DFT results

formula  case  functional  remark  work function Φ [eV]
WNbS2Te2  two-dimensional (2D) nanosheet  DFT (PBE)  doubtful  4.67
VSnSe4  two-dimensional (2D) nanosheet, +1% uniaxial strain along a shortest lattice vector  DFT (PBE)  -  5.41
SnTe2  two-dimensional (2D) nanosheet  DFT (PBE)  -  5.22
NbTe2  two-dimensional (2D) nanosheet  PW91  -  4.68
W2MoReSeS7  two-dimensional (2D) nanosheet  DFT (PBEsol)  doubtful  3.93
NbSSe  sheet, +0.5% biaxial strain in its plane  DFT (PBE)  doubtful  5.65
SnSTe  sheet  DFT (r2SCAN)  -  5.32
GeSb2S4  sheet, +1% biaxial strain in its plane  vdW-DF-cx  doubtful  6.03
ordered HfTe1.5Se0.5  two-dimensional (2D) nanosheet  DFT (PBE)  -  4.77
SnMoSe2Te2  sheet  HSEsol  doubtful: this k-mesh is coarse for a metal  5.30
ordered WS0.5Se1.5  two-dimensional (2D) nanosheet, +1% biaxial strain in its plane  SCAN  -  5.33
TiSnSe4  sheet, +1% biaxial strain in its plane  DFT (PBE)  -  5.97
AuGaSSe  two-dimensional (2D) nanosheet  DFT-LDA  doubtful  6.04
MoReSe4  sheet, +0.5% biaxial strain in its plane  DFT (r2SCAN)  -  4.38
GeSc2Se2Te2  two-dimensional (2D) nanosheet, +0.5% biaxial strain in its plane  rev-vdW-DF2  doubtful  5.27
VSSe  two-dimensional (2D) nanosheet, on the lattice of MoSSe  DFT (PBE)  doubtful  5.45
TiTe2  two-dimensional (2D) nanosheet  hybrid DFT (HSE06)  doubtful: this k-mesh is coarse for a metal  4.80
ZrSn2Te6  two-dimensional (2D) nanosheet  hybrid DFT (HSE06)  doubtful: this k-mesh is coarse for a metal  5.10
Ta2V2Se3STe4  two-dimensional (2D) nanosheet, on the lattice of Ta2Nb2Se3STe4  DFT (PBEsol)  -  5.14
NbW3S8  two-dimensional (2D) nanosheet, +2.4% uniaxial strain along a shortest lattice vector, other dimensions held  DFT (r2SCAN)  -  5.92
In2Te2S  two-dimensional (2D) nanosheet  DFT (PBE)  -  5.22
VNbS4  two-dimensional (2D) nanosheet, +1% uniaxial strain along a shortest lattice vector  DFT (PBE)  -  5.94
ordered ReS1.5Se0.5  two-dimensional (2D) nanosheet, on the lattice of W2S3Se  PBEsol+SOC  doubtful  4.43
ordered SnSe0.5Te0.5  two-dimensional (2D) nanosheet, on the lattice of Ge2SeTe  MS2  doubtful: the cells may differ in a second way, such as a distortion that only some of them made, so their differences needn't come from the stated change  3.58